Calculated properties

[PBEsol on r²SCAN geometries] Ru-for-Ni substitution in amorphous Ni50Ta50, average over sites (remark: not checked against measurements; a learned potential made the glass; only 2 sites gave a value): substitution energy with bulk Ru and bulk Ni as reference states = 0.23 eV
[r²SCAN-D4//ωB97X-D3(BJ)] reactant-side complex in the gas-phase protolytic ligand exchange WCl5 + CH3CH(CH3)OH → W(CH3CH(CH3)O)Cl4 + HCl, doublet state (remark: not checked against measurements; strong spin-orbit coupling is left out): H(298 K) − ΣH(free reactants, 298 K) = -88.8 kJ/mol
[ωB97M-V/C-PCM//B3LYP-D4] splitting of the silicon model compound SiH2(OH)-Si(OH)3 at the Si-Si bond by the HF2⁻ anion in water, with 3 extra explicit water molecules and 1 M etchant, via an associative route (remark: this method missed its lab check): Gibbs free energy change ΔG from the free reactants to the 3rd intermediate (bond broken, central atom bearing a new group) at 25 °C = 48.0 kJ/mol, Gibbs energy of the fourth intermediate relative to the separated reactants (with the bond broken and a new group on the center, 25 °C) = 44.8 kJ/mol, ΔG(TS5) vs. separated reactants (2 H transfers, 25 °C) = 58.8 kJ/mol, ΔG of the product complex vs. separated reactants (25 °C) = -150.4 kJ/mol
[r²SCAN-D4/SMD//B3LYP-D4] Si–O bond cleavage in Si(OH)3-OSiF3 (a cluster model of SiO2) by OH⁻ in aqueous solution, explicit solvation by 3 further H2O, 1 mol dm⁻³ etchant, associative mechanism as an alternative to the lowest route found (remark: this method missed its lab check): activation free energy at 25 °C (largest rise from the reactants or any earlier minimum) = 60.7 kJ/mol
[DFT-r2SCAN] amorphous GaZnO_x (Ga/Zn = 2/1), O atom (bonded to 2 Ga and 1 Zn; 2.78 Å from the defect) at interstitial H (charge +1; as a hydroxyl; nearest metals Zn at 2.3 Å, Ga at 2.4 Å, Zn at 2.6 Å, Zn at 2.8 Å and Ga at 3.1 Å) (remark: not checked against measurements; a learned potential made the glass; without the cell's charged background, about 0.2 eV higher per unit of positive charge; with the core hole its sign may differ): initial-state chemical shift of the O 1s binding energy from its mean in the defect-free film = 0.46 eV, initial-state O 1s core-level binding energy shift relative to the same atom in the defect-free structure = 0.15 eV
[DFT-r2SCAN] amorphous mixed oxide of indium, gallium and zinc in the atomic proportions 2:1:2, O atom (bonded to 2 In, 1 Ga and 1 Zn; 3.96 Å from the defect) at interstitial H (charge +1; as a hydroxyl; nearest metals Ga at 2.3 Å, Zn at 2.4 Å, Ga at 2.5 Å, Ga at 2.9 Å and In at 3.3 Å) (remark: such values missed their lab check; a learned potential made the glass; includes a lasting rearrangement of the glass): ¹⁷O quadrupolar coupling constant C_Q = -1.44 MHz, electric field gradient asymmetry parameter = 0.17
[r²SCAN+rVV10] (0001)-oriented α-Al2O3 with a hydroxylated surface (15.3 bridging OH sites/nm²), band of the antisymmetric deformation of CH3 bonded to Si (mixed with the antisymmetric deformation of CH3 bonded to N; 4 modes per cell) at the reacting site after the step O-H* + SiMe2(NMe2)2 → O-SiMe2(NMe2)* + HNMe2, cell area 1.4 nm² (remark: the product may have lower forms): relative contribution of the named vibration to the band = 74 %
[r²SCAN with HSE06 band edges] hexagonal La2O3 (P-3m1), silver replacing lanthanum (remark: such peaks were too low in GaN): peak emission energy E_em for electron capture at charge 0 (if radiative) = 2.12 eV
[optB88-vdW//rev-vdW-DF2] the reaction BHN(C(CH3)(NCH3))(CH3)* → BN(C(CH3)(NCH3))(CH3)* + H* on Cu(111) (remark: not checked against measurements): ΔE of reaction with adsorbates at infinite separation = 0.02 eV
[ωB97X-D3(BJ)] gas-phase reaction Hf(CH3)2Cp2 + Si(OH)2(OSiH3)2 → Hf(OSi(OH)(OSiH3)2)(CH3)Cp2 + CH4, second reactant: a molecular model of a geminal silanol; surface modeled: silica: length of the new hafnium–oxygen bond in the first reaction product = 1.99 Å, Mayer bond order of the new Hf-O bond in the first product = 0.86, Hirshfeld stockholder charge on the first product's hafnium atom = 0.59 e, H–C internuclear separation for the new bond in the second-listed product = 1.10 Å, MBO(H–C) for the new bond in the second product = 1.00
[DFT (LDA)] rutile TiO2 with 2 P for Ti and 2 N for O in 8 formula units, lowest arrangement found, stress-free, space group C2, the ideal rutile cell's axes a ≤ b (remark: not checked against measurements; the rutile cell is partly reconstructed; the cell is polar, so this may be a frozen ferroelectric's response; undoped rutile TiO2 comes out much too soft; includes local shifts around the defects): ionic polarisation (point-charge model, formal valences) = 56.8 μC/cm²
[RPBE//rev-vdW-DF2] Al(CH3CH(CH2)CH3)3 adspecies on the (110) surface of Al/Co-terminated CoAl (remark: the same calculation in rev-vdW-DF2 missed its lab check; some starts fell apart, so it may be short-lived): energy of adsorption (negative = exothermic) = 0.48 eV, ΔE_f (vs. Al(s), CH4(g), H2(g)) = 10.13 eV